Calculated properties

With PET-MAD-S 1.6 (machine-learned potential), we obtain for KNaTiF$_{6}$ in #216 a V/N of 15 Å³ per atom. With LDA, we obtain for Al$_{2}$AsSb in #156 a V/N of 26 Å³ per atom.